formula, symmetry, system, method, remark, result
pair of neutral As and Rb atoms in vacuum, -, "lowest-lying state found, classical elastic scattering, repulsive part of the interaction, vs. relative kinetic energy", scalar-relativistic CCSD(T), not checked against measurements, momentum-transfer cross section (at 100 eV) 4.54 Å²; momentum-transfer cross section (at 300 eV) 2.72 Å²; momentum-transfer cross section (at 1000 eV) 1.45 Å²; momentum-transfer cross section (at 3000 eV) 0.762 Å²
"shorted PbTiO3-based FeCAP (P4mm phase, (001) orientation) with Pt(001) electrodes", -, "17 cation planes thick, ending in PbO, fcc Pt strained to fit the film, abrupt single-domain model, with Ca in place of all the outermost cations at its top interface, polarized away from the top interface, planes counted from the interface that the polarization points away from", r²SCAN+rVV10, not checked against measurements, density of states at the Fermi level in cation plane 13 6.4e-05 per eV per cation; density of states at the Fermi level in cation plane 14 0.00057 per eV per cation; density of states at the Fermi level in cation plane 15 0.0025 per eV per cation; density of states at the Fermi level in cation plane 16 0.010 per eV per cation; density of states at the Fermi level in cation plane 17 0.10 per eV per cation
rutile TiO2 with 2 Al for Ti and 1 O vacancy in 8 formula units, -, "lowest arrangement found, (001) film at -1% biaxial strain, space group Cm", PBEsol, not checked against measurements, strain energy relative to the stress-free cell 5.7 meV per formula unit; mean in-plane stress (positive if tensile) -3.0 GPa
borophosphosilicate glass with three B and two P to 14 Si (modelled as Si28B6P4O75), -, "reaction Si-O + HF → Si-F + H-O of one molecule with one Si-O bond, at one 1.6 Å bond picked for a low transition state, with the attacked Si bonded to 4 O, and the leaving O to 2 Si at an angle of 138° to the bond", r²SCAN+rVV10, this method missed its lab check on reaction energies; the glass is a bond-switching model, "reaction energy (from the free gas and the empty glass, negative if favourable) -0.36 eV"
diamond cubic Si, Fd-3m, "interstitial Rh, net spin 2 μB at charge +1 and 1 μB at charge 0", HSE06, -, transition level above valence band (+1/0) 0.17 eV; transition level below conduction band (+1/0) 0.97 eV
gallium-doped wurtzite Al0.75Sc0.25N (8.33% of cation sites), -, "(0001) film, -1% biaxial strain, Al32Sc12Ga4N48 SQS cell, homogeneous polarization switching via the h-BN-like structure", LDA, -, spontaneous polarization (half the charge switched along c) 124.8 μC/cm²
ScAl3, "Pm-3m, no. 221", "randomly located oxygen interstitial defects (O_i), defect-to-lattice-site ratio 12.0:100, frozen ions, orientationally averaged", r²SCAN + Kubo-Greenwood on PBEsol geometries, not checked against measurements, residual resistivity 156 μΩ cm; residual resistivity per defect concentration 13 μΩ cm per % of sites
O vacancy near the interface of orthorhombic Hf0.5Zr0.5O2(100) on amorphous SiO2, -, "0.3 Å into the orthorhombic Hf0.5Zr0.5O2 from interface 1, total charge +1, reaction: H in the O vacancy → the vacancy + H on a nearby anion", r²SCAN + transition-state theory with a kT/h prefactor, one path at one site in one model; not checked against measurements, log10 of the zero-point-corrected forward rate per second (at 125 °C) -2.4; log10 of the zero-point-corrected forward rate per second (at 400 °C) 4.1; log10 of the zero-point-corrected reverse rate per second (at 125 °C) 6.1; log10 of the zero-point-corrected reverse rate per second (at 400 °C) 9.1
"free-standing ZrO2 slab (parent phase: polar orthorhombic Pca21, orientation: (001), cation layers: 2)", -, "polar axis [001], adsorbed F⁻ on the + face and O → F on the − face, 1 each per 27 Å², faces named by the polarization before relaxation", LDA on r²SCAN+rVV10 geometries, "not checked against measurements; the film left that phase as it relaxed, and what it became depends on the search", "excess energy per surface area (mean of both faces, relative to the crystal and free HF and H2O at 0 K) 0.896 J/m²; energy relative to the bulk monoclinic (P21/c) phase and free HF and H2O at 0 K 786.2 meV per cation; vacuum level at the polarization's positive face minus that at its negative face 0.81 eV"
the gas-phase dissociative ionization e⁻ + SiCl2(CO) → SiCl(CO)⁺ + Cl + 2 e⁻, -, -, B2GP-PLYP-D3(BJ)//ωB97X-D3(BJ), not checked against measurements, thermochemical threshold energy at 0 K 11.22 eV
"single Mn atom on S-deficient freestanding monolayer 1T-ZrS2, with a closest pair of S atoms removed from the top and bottom surfaces", -, at the saddle point for penetration through the sheet, r²SCAN+rVV10, -, distance from the sheet's mid-plane 0.02 Å; Bader charge of Mn 0.35 e; Hirshfeld moment of Mn 3.37 μB; net spin moment 3 μB; shortest Mn-S distance 2.25 Å; shortest Mn-Zr distance 2.69 Å
the reaction C2H6* → 2 CH3* on Si-terminated ZrSi2(021) (axes c < a < b), -, -, RPBE//rev-vdW-DF2, -, energy of the transition state relative to the gas-phase reactant 2.47 eV
formation of [Ru(N2H4)(H2O)5]³⁺ from [Ru(H2O)6]³⁺ and N2H4 in water with loss of H2O, -, "ligand, in any protonation state: hydrazine", PBE0-D3(BJ)/SMD//B3LYP-D4 with no outer waters, the same calculation in ωB97M-V/SMD missed its lab check; the method's mean absolute error on like measurements is 8.8 log units, log10 of the binding constant at 25 °C 15.2
"H-covered Ir(111) at a coverage of 1.3 H atoms/nm², starting from the clean surface", -, cell area 0.76 nm², r²SCAN+rVV10, from a provisional projection, mean ICOHP of the intact back bonds to Ir before the modification (surface Ir bonded to 1 H of the added atoms) -1.53 eV; mean ICOHP of the intact back bonds to Ir after the modification (surface Ir bonded to 1 H of the added atoms) -1.41 eV
ScBr3 surface species on ScSi(010) with Sc and Si in the topmost layer (axis lengths c < a < b), -, -, rev-vdW-DF2, the program warned about an electronic state, zero-point energy change on adsorption 0.02 eV; net Bader charge on the adsorbate -0.72 e; work function change on adsorption (one adsorbate per 1.16 nm²) 0.63 eV; highest harmonic wavenumber of the adsorbate 279 cm-1
β-Si3N4, -, "Cd replacing Si (CdSi), spin-polarized, total moment 2 μB at charge state 0 and 1 μB at charge state -1", HSE06, the spin is unsure, mass-weighted displacement ΔQ between the charge states (0/-1) 1.38 amu^½ Å; largest displacement of an atom between the charge states (0/-1) 0.11 Å
non-crystalline Ga-Zn oxide of metal composition Ga:Zn = 1:2, -, "Zn atom (bonded to 4 O at 1.89 to 2.08 Å), defect-free, melt-quenched sample 1", r²SCAN with semicore states, such values missed their lab check; a learned potential made the glass, quadrupole coupling C_Q of ⁶⁷Zn 17.3 MHz
Si42C10O64 model of amorphous silicon oxycarbide containing 9 at.% carbon and no hydrogen, -, "one Xe atom, in the ring of 7 Si and 7 O forming one cell's limiting constriction, whose centre lies 2.31 Å from the nearest atom of the undistorted network, shortest contact 2.70 Å for Xe···O", r²SCAN on r²SCAN+rVV10 geometries, not checked against measurements; the glass is a bond-switching model, "barrier to permeation (highest point of the easiest path through the glass, relative to the free gas) 3.07 eV; barrier to diffusion (highest point of the easiest path through the glass, relative to the lowest site) 3.17 eV"
"MgO(100), starting from the clean surface, with 0.7 O per nm² each exchanged for 2 F", -, "reaction O(surface) + 2 HF(g) → 2 F(surface) + H2O(g), cell area 1.41 nm²", HSE06//r²SCAN+rVV10, not checked against measurements, mean reaction energy (from zero up to this coverage) -1.31 eV
a-InGaZnO (In:Ga:Zn = 1:3:2), -, "Zn atom (neighbours O at 1.96, 2.00 and 2.03 Å; H at 1.66 Å; nearest metal Zn at 3.04 Å; 1.66 Å from the defect) at interstitial H (charge -1; as H on metal; nearest metals Zn at 1.7 Å, Zn at 1.7 Å, Ga at 2.8 Å, Ga at 3.0 Å and Ga at 3.4 Å)", r²SCAN ΔSCF, "not checked against measurements; a learned potential made the glass; usually not the lowest form at this charge; without the cell's charged background, about 0.2 eV higher per unit of positive charge", core-level Zn 2p binding-energy shift (relative to its element's mean in the defect-free film) 0.27 eV
InGaZnO4, P2/m, "W on In's site next to Zn on Ga's site, with its cations ordered, in its lowest form at each charge", HSE06, the supercell may bias an open shell's anisotropy; its two charges lie on unlike sites or axes; not checked against measurements, transition level above the valence band top at a hydrostatic volume change of -1.5% (+1/0) 2.888 eV; transition level above the valence band top at -2% biaxial strain in the (001) plane (+1/0) 3.107 eV; transition level above the valence band top at -1% strain under uniaxial stress along [100] (+1/0) 2.960 eV; transition level above the valence band top at +1% strain under uniaxial stress along [100] (+1/0) 2.936 eV
F⁻-induced Si–Ge bond scission in the SiGe model cluster Si(GeH3)(OH)2-GeH3 in water, -, "3 additional explicit H₂O, etchant at 1 mol L⁻¹, associative reaction path", ωB97M-V/SMD//B3LYP-D4, this method missed its lab check, electronic energy of the reactant complex relative to the separated reactants -58.6 kJ/mol; electronic energy of the first transition state relative to the separated reactants (Si-F forms) -32.0 kJ/mol; electronic energy of the first intermediate relative to the separated reactants (adduct) -56.4 kJ/mol; electronic energy of the second transition state relative to the separated reactants (Si-Ge breaks) -51.7 kJ/mol; electronic energy of the second intermediate relative to the separated reactants (with the bond broken and a new group on the center) -64.2 kJ/mol; electronic energy of the third transition state relative to the separated reactants (H transfer) -44.7 kJ/mol
amorphous In-Ga oxide (In:Ga = 1:1), -, "O atom (bonded to 1 In and 2 Ga; 2.83 Å from the defect) at interstitial H (charge +1; as a hydroxyl; nearest metals Ga at 2.4 Å, In at 2.7 Å, Ga at 3.0 Å, Ga at 3.0 Å and In at 3.1 Å)", LAK on r²SCAN geometries, such values missed their lab check; a learned potential made the glass, quadrupole coupling C_Q of ¹⁷O 4.49 MHz
transition state of the gas-phase reaction HN(CH3)2 + SiF(OSiH3)3 → HF + Si(OSiH3)3(N(CH3)2), -, singlet path; second reactant: a molecular model of a fluoride; surface modeled: silica, ωB97X-D3(BJ), -, H-N distance (breaking bond) 1.10 Å; H-N Mayer bond order (breaking bond) 0.71; Si-F distance (breaking bond) 2.57 Å; Si-F Mayer bond order (breaking bond) 0.17; H-F distance (forming bond) 1.40 Å; H-F Mayer bond order (forming bond) 0.27
zinc-blende Si0.5Ge0.5, "F-43m, no. 216", "F–vacancy complex (F_i–Va_Ge), an ordered alloy, charge -1, spin 1, about Cs symmetry, nucleus: Si with 1 F at 1.63 Å and 3 Si at 2.34 Å, part of the defect, 4.12 Å from the atom with the most spin", DD-PBE0 on HSE06 geometries, -, net spin on the atom (in its Voronoi cell) 0.003 electrons
"phosphosilicate glass (P/Si molar ratio 0.125, simulated as Si32P4O74)", -, "reaction Si-O + HF → Si-F + H-O of one molecule with one Si-O bond, attack at the Si of one SiO4 unit, 1.61 Å bond taken as typical, leaving O shared by 2 Si with a bridging angle of 162°", r²SCAN on r²SCAN+rVV10 geometries, the same calculation in r2SCAN+rVV10 missed its lab check on reaction energies; the glass is a bond-switching model, "reaction energy (from the free gas and the empty glass, negative if favourable) -0.11 eV"
(0001) surface of cobalt carrying 1.2 Br per nm² on the terrace, -, "etch step *Co + *Br → CoBr(g) (the Co is an adatom, and takes Br from the terrace), cell area 0.84 nm²", rev-vdW-DF2//r²SCAN+rVV10, not checked against measurements; the product is barely a minimum, "reaction energy (to the adsorbed products, before desorption) 0.29 eV"
SiO2(101) surface (α-cristobalite) bearing 4.9 OH/nm² as single silanols, -, "reaction La-O-H* + HfCl4 → La-O-HfCl3* + HCl (next cycle's ligand exchange; following O-H* + LaCp3 → O-La(C5H5)2* + CpH and then O-La(C5H5)2* + H2O → O-La(C5H5)(OH)* + CpH and then O-La(C5H5)(OH)* + H2O → O-La(OH)2* + CpH; the grafted La is bonded to two O and two OH of the surface), surface supercell of 1.63 nm²", transition-state theory on rev-vdW-DF2//r²SCAN+rVV10, r2SCAN+rVV10 missed its lab check on barriers; a higher saddle may lie on the way; a lower path may exist; other bonds change too; the products lie above the transition state; the reference surface relaxed to a lower form, "log10 of the rate constant of crossing the barrier in s⁻¹ (from the adsorbed state, 100 °C) -8.9; log10 of the rate constant of crossing the barrier in s⁻¹ (from the adsorbed state, 200 °C) -4.2; log10 of the rate constant of crossing the barrier in s⁻¹ (from the adsorbed state, 300 °C) -1.1; log10 of the rate constant of crossing the barrier in s⁻¹ (from the adsorbed state, 400 °C) 1.1"
"Lu-substituted rutile TiO2 (8-f.u. supercell, 2 Lu_Ti, 1 oxygen vacancy)", -, "lowest-energy config. found, stress = 0, s.g. Imm2, ideal-rutile axes a ≤ b", r²SCAN+rVV10, this method missed its lab check; undoped rutile TiO2 comes out much too soft, soft-mode frequency along a 224 cm-1; soft-mode frequency along b 224 cm-1; soft-mode frequency along c 130 cm-1; soft-mode share of the ionic permittivity along a 0.31; soft-mode share of the ionic permittivity along b 0.31; soft-mode share of the ionic permittivity along c 0.14
BN, "F-43m, no. 216", "extrinsic stacking fault (ESF) on (111), periodic images 52 Å apart", r2SCAN, not checked against measurements; a shift away from the gap comes only from the repetition, theoretical band gap narrowing -0.004 eV; valence band edge relative to the perfect crystal's 0.030 eV; conduction band edge relative to the perfect crystal's 0.034 eV
boron-doped wurtzite GaN (20.8% of cation sites), -, "unstressed single-domain crystal, disorder represented by a single Ga38B10N48 quasirandom cell", r2SCAN, not checked against measurements, "piezoelectric constant e31 -0.43 C/m²; piezoelectric constant e15 -0.21 C/m²; piezoelectric constant e31,f of a clamped film -0.45 C/m²"
La2Si2O7 in the amorphous state, -, "reaction La-O + H2O → La-OH + H-O of one molecule with one La-O bond, one La–O bond (2.75 Å, chosen for a low saddle-point energy), La under attack 8-fold coordinated by O, leaving O shared by 1 Si and 2 La at 92° and 98° to the bond", r²SCAN+rVV10, not checked against measurements; a learned potential made the glass; other bonds change too; the search is unsure in glasses with a metal, energy of the molecule beside the bond before it reacts (relative to the free gas and the empty glass) -0.93 eV